CsCl-type RuGa / r2SCAN meta-GGA / compression modulus 228 GPa
Ca$_{2}$SnO$_{4}$ (Pbam) / HSE06 hybrid DFT / calculated smallest valence-to-conduction band gap at the same k-point 4.609 eV; vs experiment: band gap 5.05 eV
Nb$_{2}$Ti$_{2}$CN$_{3}$ (Pm) / r2SCAN meta-GGA / ΔH$_{f}$ -1.16 eV atom⁻¹
K$_{2}$GeClBr$_{3}$ (Immm), on the lattice of Rb2GeClBr3 / HSE06 hybrid DFT / mean nearest-neighbour distance 2.932 Å / average distance from the K site to its 9 nearest neighbors 3.689 Å
Sr$_{4}$Mg$_{4}$Si$_{3}$Ge (Pm) / DFT (PBEsol) / transverse elastic wave velocity in the polycrystal 3.218 km s⁻¹ / θ$_{D}$ from elastic constants 362.7 K
CsInBr$_{3}$ (Imm2), -4.5% biaxial strain in the (001) plane / SevenNet-0 (machine-learned potential) / volume per atom 45.3 Å^3/atom
AsCu3 (Pm-3m), at 3 GPa / SCAN / density of states within about 0.2 eV of the Fermi energy 0.264 states/eV per atom
Ti$_{2}$NbCoIr$_{2}$Al$_{6}$ (Amm2) / DFT-LDA (remark: doubtful: it includes the strain energy of another functional's geometry) / ΔH$_{f}$ -0.62 eV atom⁻¹
Sr2RhAuN (P4/mmm) / r²SCAN+SOC / density of states within about 0.2 eV of the Fermi energy 0.404 states/eV per atom
NaInSnF$_{6}$ (P312), +1% biaxial strain in the (0001) plane / DFT (PBEsol) / calculated bandgap 2.81 eV
Sc$_{2}$NbVO$_{7}$ (Cm) / HISS / calculated bandgap 4.29 eV
ScPdP (F$\bar{4}$3m) / vdW-DF-cx / ΔH$_{f}$ -1.07 eV atom⁻¹
Sr$_{2}$IrPtCN (F222) / MS-B86bl / calculated bandgap 0.00 eV
Pb$_{2}$CdSnSe$_{4}$ (R$\bar{3}$m) / HSE06 hybrid DFT / volume per atom 27.2 Å^3/atom
TaNbWSi$_{6}$ (P2) / PET-MAD-S 1.6 (machine-learned potential) / volume per atom 14.0 Å^3/atom
Ba$_{2}$ZrPbO$_{6}$ (Fm$\bar{3}$m), +1% uniaxial strain along [111] / PBEsol0 / calculated bandgap 4.48 eV
NaLaSn$_{2}$O$_{6}$ (R3), on the lattice of NaLaTi2O6 / DFT (PBEsol) / lowest ω$_{opt}$(Γ) (< 0 if imaginary) -36.17 cm⁻¹
LiZrRhGe (F$\bar{4}$3m) / r2SCAN meta-GGA (remark: doubtful: two programs disagree under PBEsol) / reciprocal of the direction-averaged inverse hole effective mass 0.885 m_0
CsRbSbF$_{5}$ (Amm2), +0.8% biaxial strain in the (100) plane / r2SCAN meta-GGA / static k value 7.3
TiNbSe4 (P2/m), +2% biaxial strain in the (001) plane, other dimensions held / HSE06+D3(BJ) / calculated bandgap 0.00 eV
ZrTa3Si4Te4 (I4mm), +1.2% biaxial strain in the (001) plane / r²SCAN+D3(BJ) / (001) out-of-plane strain -0.946 %
Ti$_{2}$HgCl$_{4}$ (C2/m), at 2 GPa / r²SCAN+D3(BJ) (remark: without LO-TO splitting) / top zone-centre optical mode 407 cm⁻¹
BaGaAlSe$_{4}$ (P4/nbm) / r2SCAN meta-GGA (remark: without LO-TO splitting) / top zone-centre optical mode 397 cm⁻¹
Zn$_{2}$PN$_{3}$ (Cmc2$_{1}$) / DFT (PBEsol) / volume per atom 10.4 Å^3/atom
BeAg2SiSe4 (I-4) / r2SCAN meta-GGA / static k value 9.4
FeRu$_{2}$Co$_{3}$Ga$_{6}$ (C2/m) / SOGGA11 / density of states within about 0.4 eV of the Fermi energy 0.928 states/eV per atom / mixing energy relative to FeCoGa$_{2}$ and RuCoGa$_{2}$ in the P4/mmm structure 2.914 meV/atom
LaInOSe$_{2}$ (P4/nmm) / MACE-MPA-0 (machine-learned potential) / volume per atom 23.2 Å^3/atom
Ni$_{4}$AgAl$_{5}$ (P4/mmm) / LDA (VWN) / density of states within about 0.2 eV of the Fermi energy 0.359 states/eV per atom
CdIn$_{5}$ (P4/mmm) / HSE06 hybrid DFT / calculated bandgap 0.00 eV
Ca$_{4}$Cd (P$\bar{1}$) / HSE06 hybrid DFT / density of states within about 0.4 eV of the Fermi energy 0.722 states/eV per atom
ordered Sr$_{0.75}$Ca$_{0.25}$Br$_{2}$ (I4/mmm) / DFT (PBEsol) / ΔH$_{f}$ -2.25 eV atom⁻¹
BiSb$_{3}$Te$_{6}$ (Pm) / PET-OMAD-S+D3(BJ) (machine-learned potential) (remark: without LO-TO splitting) / top zone-centre optical mode 160 cm⁻¹